{"compound": "rhombohedral LiNiOS", "space_group": "R3m", "system": "at 16 GPa", "method": "DFT-PBEsol", "V/N [Å3/atom]": 9.6}
{"compound": "trigonal Cd₂ZnSeTe₂", "space_group": "P3m1", "system": "+0.8% biaxial strain in the (10-10) plane", "method": "PET-OMAD-S (machine-learned potential)", "V/N [Å3/atom]": 30.3}